Simulation summary

second transition state in the aqueous cleavage of the B-N bond of B(NH2)2-NHB(NH2)2 (a cluster model of boron nitride) by water, 3 further explicit waters, in pure water, associative path; at this point: H transfer / ωB97M-V/SMD//B3LYP-D4 / Wiberg bond index (WBI) for the B-N bond to the departing group 0.72 / IAO-derived charge of the boron center 0.79 e / partial charge on the leaving nitrogen from intrinsic atomic orbital analysis -0.80 e